Simulation summary

With DFT (PBE), we obtain for AlFeBi₂O₆ (space group C2/m) (remark: doubtful) a magnetic moment per atom of 0.25 Bohr magnetons per atom.
Calculations on lithium hexafluoromanganate(IV) (Li₂MnF₆) (space group P4₂/mnm) ((001) biaxial strain, ε = -2.4%) with PBE+U yield a magnetic moment per atom of 0.33 Bohr magnetons per atom.
With DFT (PBE), we obtain for MnSc₂S₄Cl₂ (space group I4/mmm) (+1.5% shear deformation between [110] and [001]) a magnetic moment per atom of 0.33 Bohr magnetons per atom.
With AM05, we obtain for manganese disulfide (MnS₂) (space group Pnnm) a magnetic moment per atom of 0.00 Bohr magnetons per atom.
With DFT (r2SCAN), we obtain for VAgOSe (space group Pmm2) a magnetic moment per atom of 0.49 Bohr magnetons per atom.
Calculations on manganese titanate (MnTiO₃) (space group R3c) ((0001) biaxial strain, ε = +3%) with DFT (r2SCAN) yield a magnetic moment per atom of 0.00 Bohr magnetons per atom.
Calculations on cubic LaCoO3 (space group Pm-3m) with AM05 (remark: doubtful) yield a magnetic moment per atom of 0.32 Bohr magnetons per atom. As measured, LaCoO3 (phase not stated) has a saturation moment per atom of 0.12 μB (10 K, tensile-strained epitaxial film on LSAT(110), magnetization curve).
Calculations on NiMgO₂ (space group C2/m) ((001) biaxial strain, ε = -0.75%) with r2SCAN+rVV10 yield a magnetic moment per atom of 0.50 Bohr magnetons per atom.